Simulation summary

| compound | space group | system | functional | remark | surface energy [J/m²] |
|---|---|---|---|---|---|
| trigonal MgCuAs | No. 156 | (11-20) surface plane, thickness t = 4.1 Å | HSE03 | doubtful: it includes the strain energy of another functional's geometry | 0.71 |